The recoil ejection of GeCl from the surface of Si0.5Ge0.5(100)-(2×1), with one Cl on each dimer atom (kick 25° from the outward normal at a random open azimuth to the group GeCl as a whole, which has 2 Ge-Ge and 1 Ge-Si bonds to the surface and whose Ge lies 2.05 Å below the highest atom, 1.22 nm² cell at 0 K) was studied in r2SCAN (remark: Bader's method divides the host's own bonds unreliably), where its Bader charge on the kicked Ge atom before the kick equals 0.40 e, its avg. Bader charge (bonded Ge neighbors, pre-kick) equals -0.20 e and its avg. Bader charge (bonded Si neighbors, pre-kick) equals 0.89 e.